Computed values

Task: estimate the hybrid DFT (HSE06) result for Ba3SrNb2O9 (P-3m1) (+1.2% biaxial strain in the (0001) plane).
Answer: calculated E_gap 4.33 eV

Task: estimate the HISS+SOC result for In4Al3Sb4As3 (R3m) (remark: doubtful: the gap is so narrow that the bands may be crossed or inverted).
Answer: calculated E_gap 0.14 eV

Q: What does hybrid DFT (HSE06) give for Mg3BN3 (P4/mmm) (+2% strain along the [001] axis, no transverse cell relaxation)?
A: The calculated E_gap is 1.43 eV.

Q: What does DFT-LDA give for K2NaInBr4 (P2/m)?
A: The calculated E_gap is 2.79 eV.

Task: estimate the BEEF-vdW result for PbAtI (Cm).
Answer: calculated E_gap 2.15 eV

Q: What does HISS give for Ca4NSbTe (Cmcm)?
A: The calculated E_gap is 1.74 eV.

Task: estimate the hybrid DFT (HSE06) result for InSbF6 (C2/m).
Answer: calculated E_gap 4.17 eV

Q: What does DFT (PBEsol) give for Pb4CdTe5 (R-3m)?
A: The calculated E_gap is 0.42 eV.

Task: estimate the HSE06+D3(BJ) result for ScSnTe3 (P-31m).
Answer: calculated E_gap 0.70 eV

Q: What does hybrid DFT (HSE06) give for Li2RaPbSe4 (I-42m) (keeping the Li2RaGeSe4 lattice)?
A: The calculated E_gap is 1.64 eV.

Q: What does DFT (r2SCAN) give for HfNb3V2N6 (P3m1)?
A: The calculated E_gap is 0.00 eV.

Task: estimate the HSE06+D3(BJ) result for C4F12P2 (P-1) (at 1 GPa).
Answer: calculated E_gap 5.10 eV